First-principles data

According to r²SCAN, the 13 O atoms (those within 4 Å of the defect) at an O vacancy (charge +2; the missing O was bonded to 1 In, 1 Ga and 2 Zn; nearest metals Zn at 1.9 Å, Ga at 2.0 Å, In at 2.0 Å, Zn at 2.7 Å and Zn at 3.7 Å) in amorphous oxide with a metal composition of In:Ga:Zn = 2:1:1 (remark: not checked against measurements; a learned potential made the glass; includes a lasting rearrangement of the glass; without the cell's charged background, about 0.2 eV higher per unit of positive charge) has an average initial-state O 1s core-level binding energy shift relative to the same atoms in the defect-free structure of 0.33 eV.
According to r²SCAN, the 13 O atoms (those within 4 Å of the defect) at interstitial H (charge -1; as H on metal; nearest metals In at 1.7 Å, Ga at 1.9 Å, Ga at 2.9 Å, In at 3.4 Å and In at 3.5 Å) in amorphous InGaZnO$_4$ (remark: not checked against measurements; a learned potential made the glass; usually not the lowest form at this charge; without the cell's charged background, about 0.2 eV higher per unit of positive charge) has an average initial-state O 1s core-level binding energy shift relative to the same atoms in the defect-free structure of -0.20 eV.
At the r²SCAN level, the 14 O atoms (those within 4 Å of the defect) at an O vacancy (charge +2; the missing O was bonded to 1 In, 2 Ga and 1 Zn; nearest metals Zn at 2.0 Å, In at 2.1 Å, Ga at 2.2 Å, Ga at 2.3 Å and In at 3.7 Å) in amorphous oxide with a metal composition of In:Ga:Zn = 3:1:2 (remark: not checked against measurements; a learned potential made the glass; includes a lasting rearrangement of the glass; without the cell's charged background, about 0.2 eV higher per unit of positive charge) shows an average initial-state O 1s core-level binding energy shift relative to the same atoms in the defect-free structure of 0.24 eV.
According to r²SCAN, the 19 O atoms (those within 4 Å of the defect) at an O vacancy holding one H (charge -1; as H on metal; the missing O was bonded to 1 In and 3 Zn; nearest metals Zn at 1.5 Å, Zn at 2.0 Å, Zn at 2.1 Å, In at 2.1 Å and In at 3.5 Å) in In-Zn-O in the amorphous phase (In:Zn at. ratio 1:3) (remark: not checked against measurements; a learned potential made the glass; it may ionize in a larger cell; metals trap two of the electrons, and in HSE06 such forms are almost never as stable as charge +1; without the cell's charged background, about 0.2 eV higher per unit of positive charge) has an average initial-state O 1s core-level binding energy shift relative to the same atoms in the defect-free structure of -0.07 eV.